According to DFT (r2SCAN), an In atom (bonded to 4 O and 1 H; to 5 O without the defect; 1.81 Å from the defect) at interstitial H (charge -1; as H on metal; nearest metals Zn at 1.7 Å, In at 1.8 Å, Zn at 2.9 Å, In at 3.2 Å and Ga at 3.3 Å) in low-density amorphous InGaZnO4 (4.75 g/cm³) (remark: not checked against measurements; a learned potential made the glass; usually not the lowest form at this charge; without the cell's charged background, about 0.2 eV higher per unit of positive charge; with the core hole its sign may differ) has an In 1s BE shift (initial state only) vs. mean In BE of the defect-free film of 0.27 eV and an In 1s binding energy shift in the initial-state approximation, relative to the same atom without the defect of 0.01 eV.

At the DFT (r2SCAN) level, an In atom (bonded to 6 O; 3.84 Å from the defect) at interstitial H (charge -1; as H on metal; nearest metals Ga at 1.5 Å, In at 2.3 Å, In at 2.5 Å, In at 3.3 Å and Ga at 3.4 Å) in amorphous ternary oxide containing indium and gallium in a mole ratio of 3 to 1 (remark: not checked against measurements; a learned potential made the glass; usually not the lowest form at this charge; includes a lasting rearrangement of the glass; without the cell's charged background, about 0.2 eV higher per unit of positive charge; with the core hole its sign may differ) shows an In 1s BE shift (initial state only) vs. mean In BE of the defect-free film of -0.47 eV and an In 1s binding energy shift in the initial-state approximation, relative to the same atom without the defect of -0.05 eV.

At the DFT (r2SCAN) level, an In atom (bonded to 6 O; to 5 O without the defect; 2.79 Å from the defect) at interstitial H (charge -1; as a hydroxyl; nearest metals Zn at 2.3 Å, In at 2.6 Å, Ga at 2.7 Å, In at 2.8 Å and Ga at 2.8 Å) in a-In–Ga–Zn–O with cation ratio In:Ga:Zn = 1:1:4 (remark: not checked against measurements; a learned potential made the glass; it may ionize in a larger cell; metals trap two of the electrons, and in HSE06 such forms are almost never as stable as charge +1; without the cell's charged background, about 0.2 eV higher per unit of positive charge; with the core hole its sign may differ) shows an In 1s BE shift (initial state only) vs. mean In BE of the defect-free film of 0.56 eV and an In 1s binding energy shift in the initial-state approximation, relative to the same atom without the defect of 0.15 eV.

According to DFT (r2SCAN), an In atom (bonded to 4 O; to 5 O without the defect; 2.31 Å from the defect) at an O vacancy holding one H (charge +1; as H on metal; the missing O was bonded to 3 In; nearest metals In at 1.8 Å, In at 2.2 Å, In at 2.3 Å, In at 3.2 Å and In at 3.6 Å) in a-In–Ga–Zn–O with cation ratio In:Ga:Zn = 10:1:1 (remark: not checked against measurements; a learned potential made the glass; without the cell's charged background, about 0.2 eV higher per unit of positive charge; with the core hole its sign may differ) has an In 1s BE shift (initial state only) vs. mean In BE of the defect-free film of 0.56 eV and an In 1s binding energy shift in the initial-state approximation, relative to the same atom without the defect of 0.74 eV.

According to DFT (r2SCAN), an In atom (bonded to 5 O; to 6 O without the defect; 3.99 Å from the defect) at an O vacancy (charge +2; the missing O was bonded to 1 In, 2 Ga and 1 Zn; nearest metals In at 2.2 Å, Ga at 2.2 Å, Ga at 2.4 Å, Zn at 3.1 Å and Ga at 3.2 Å) in amorphous In-Ga-Zn oxide (In:Ga:Zn = 4:2:3) (remark: not checked against measurements; a learned potential made the glass; the structure isn't a minimum in HSE06; without the cell's charged background, about 0.2 eV higher per unit of positive charge; with the core hole its sign may differ) has an In 1s BE shift (initial state only) vs. mean In BE of the defect-free film of 0.42 eV and an In 1s binding energy shift in the initial-state approximation, relative to the same atom without the defect of 0.36 eV.

According to DFT (r2SCAN), an In atom (bonded to 6 O; to 5 O without the defect; 2.61 Å from the defect) at interstitial H (charge +1; as a hydroxyl; nearest metals In at 2.6 Å, In at 2.8 Å, In at 2.9 Å, In at 3.2 Å and In at 3.3 Å) in glassy In2O3 (remark: not checked against measurements; a learned potential made the glass; without the cell's charged background, about 0.2 eV higher per unit of positive charge; with the core hole its sign may differ) has an In 1s BE shift (initial state only) vs. mean In BE of the defect-free film of 0.24 eV and an In 1s binding energy shift in the initial-state approximation, relative to the same atom without the defect of 0.03 eV.

At the DFT (r2SCAN) level, an In atom (bonded to 6 O; 3.40 Å from the defect) at an O vacancy holding one H (charge +1; as H on metal; the missing O was bonded to 2 In, 1 Ga and 1 Zn; nearest metals Ga at 1.9 Å, In at 2.4 Å, In at 2.5 Å, Zn at 2.6 Å and In at 3.4 Å) in a-In–Ga–Zn–O with cation ratio In:Ga:Zn = 3:1:1 (remark: not checked against measurements; a learned potential made the glass; without the cell's charged background, about 0.2 eV higher per unit of positive charge; with the core hole its sign may differ) shows an In 1s BE shift (initial state only) vs. mean In BE of the defect-free film of 0.00 eV and an In 1s binding energy shift in the initial-state approximation, relative to the same atom without the defect of 0.07 eV.

According to DFT (r2SCAN), an In atom (bonded to 5 O and 1 H; to 5 O without the defect; 2.31 Å from the defect) at an O vacancy holding one H (charge +1; as H on metal; the missing O was bonded to 3 In and 1 Zn; nearest metals Zn at 1.6 Å, In at 2.1 Å, In at 2.6 Å, Zn at 3.0 Å and In at 3.0 Å) in a-In–Ga–Zn–O with cation ratio In:Ga:Zn = 5:1:3 (remark: not checked against measurements; a learned potential made the glass; without the cell's charged background, about 0.2 eV higher per unit of positive charge; with the core hole its sign may differ) has an In 1s BE shift (initial state only) vs. mean In BE of the defect-free film of -0.02 eV and an In 1s binding energy shift in the initial-state approximation, relative to the same atom without the defect of 0.01 eV.

According to DFT (r2SCAN), an In atom (neighbours O at 2.09, 2.14, 2.22, 2.22, 2.26 and 2.27 Å; nearest metal In at 3.26 Å) in amorphous ternary oxide containing indium and gallium in a mole ratio of 1 to 1 (defect-free, melt-quenched sample 3) (remark: not checked against measurements; a learned potential made the glass) has an In 1s BE shift (initial state only) vs. mean In BE of the defect-free film of -0.19 eV.

At the DFT (r2SCAN) level, an In atom (bonded to 5 O; 3.10 Å from the defect) at an O vacancy holding two H (charge 0; as two H on metals; the missing O was bonded to 3 In and 1 Zn; nearest metals In at 2.0 Å, In at 2.2 Å, In at 2.3 Å, Zn at 3.1 Å and Ga at 3.6 Å) in a-In–Ga–Zn–O with cation ratio In:Ga:Zn = 2:1:1 (remark: not checked against measurements; a learned potential made the glass; with the core hole its sign may differ) shows an In 1s BE shift (initial state only) vs. mean In BE of the defect-free film of 0.67 eV and an In 1s binding energy shift in the initial-state approximation, relative to the same atom without the defect of 0.12 eV.

According to DFT (r2SCAN), an In atom (bonded to 5 O; 3.87 Å from the defect) at an O vacancy (charge 0; the missing O was bonded to 3 In; nearest metals In at 1.8 Å, In at 1.8 Å, In at 2.1 Å, Ga at 3.6 Å and Zn at 3.7 Å) in a-In–Ga–Zn–O with cation ratio In:Ga:Zn = 3:1:2 (remark: not checked against measurements; a learned potential made the glass; with the core hole its sign may differ) has an In 1s BE shift (initial state only) vs. mean In BE of the defect-free film of -0.31 eV and an In 1s binding energy shift in the initial-state approximation, relative to the same atom without the defect of -0.01 eV.